With PBEsol on r2SCAN geometries, we obtain for one excess Sn atom in amorphous carbon hydrogenated to 36 at.% H (charge +2, Fermi level at mid-gap, mean over cells' lowest sites) (remark: not checked against measurements; the glass is a bond-switching model; charge or spin leaves the guest in some cells) a solution energy referenced to bulk Sn of 4.74 eV and a solution energy referenced to the isolated Sn atom of 1.18 eV. With PBEsol on r2SCAN geometries, we obtain for a substitutional Si impurity at the N site (Si_{N}) in trigonal divanadium nitride (P-31m) (the lowest of the inequivalent sites, rich limits set by the pure elements or spontaneous vacancies, ignoring other compounds) (remark: not checked against measurements) a heat of solution of bulk silicon at the V-rich limit of 2.40 eV and a heat of solution of bulk silicon at the N-rich limit of 5.77 eV. Calculations on a substitutional Sn impurity at the Al site (Sn_{Al}) in cubic purple plague (Fm-3m) (rich limits set by the pure elements or spontaneous vacancies, ignoring other compounds) with PBEsol on r2SCAN geometries (remark: not checked against measurements) yield a heat of solution of bulk tin at the Au-rich limit of 0.12 eV and a heat of solution of bulk tin at the Al-rich limit of 0.80 eV. Calculations on Cd on N's site in MoN (Pnma) with RPBE on r2SCAN geometries (remark: not checked against measurements; the perfect host can distort, which makes this less sure) yield a heat of solution of cadmium (references: bulk Cd, N2) of 7.98 eV. Calculations on one Ne atom in amorphous HfAl2O5 (at one cell's lowest site, centred 2.37 Å from the nearest atom of the undisturbed glass, closest contact Ne to O 2.45 Å) with PBE0-D3(BJ) on r2SCAN+rVV10 geometries (remark: not checked against measurements; a learned potential made the glass) yield a solution energy (relative to the free gas, negative if bound) of 0.65 eV. With RPBE on r2SCAN geometries, we obtain for interstitial Sb (Sb_{i}) in tetragonal dititanium nitride (P42/mnm) (remark: not checked against measurements) a solution energy of Sb relative to bulk Sb of 5.69 eV. Calculations on a substitutional Fe impurity at the Si site (Fe_{Si}) in orthorhombic zirconium disilicide (Cmcm) (the lowest of the inequivalent sites) with r²SCAN (remark: not checked against measurements) yield a heat of solution of iron (references: bulk Fe and bulk Si) of 0.90 eV. Calculations on interstitial Ni in Ta2AlC (P63/mmc) with RPBE on r2SCAN geometries (remark: not checked against measurements) yield a solution energy of Ni relative to bulk Ni of 0.06 eV. With r²SCAN, we obtain for amorphous Hf41Si11N48 with one added Si atom (relaxed from the largest voids, mean over sites) (remark: not checked against measurements; a learned potential made the glass) a solution energy referenced to bulk Si of 0.93 eV. Calculations on an extra Ge atom in amorphous Si4O5N2 (charge +2, Fermi level at mid-gap, mean over cells' lowest sites) with r2SCAN+rVV10 on r2SCAN geometries (remark: not checked against measurements; a learned potential made the glass) yield a solution energy referenced to bulk Ge of 2.56 eV and a solution energy referenced to the isolated Ge atom of -1.49 eV. Calculations on interstitial S (S_{i}) in hexagonal tantalum disilicide (P6222) (most stable site, S taken from S2 gas) with RPBE on rescaled r2SCAN geometries (remark: not checked against measurements) yield an E_sol (no ZPE) of 4.68 eV and an energy of solution corrected for zero-point vibrations using r2SCAN frequencies of 4.72 eV. Calculations on interstitial Nb (Nb_{i}) in hexagonal zirconium diboride (P6/mmm) with optB86b-vdW on r2SCAN geometries (remark: not checked against measurements; may not be converged with the cell's size; it pushes an atom of B off its site) yield a solution energy of Nb relative to bulk Nb of 13.06 eV.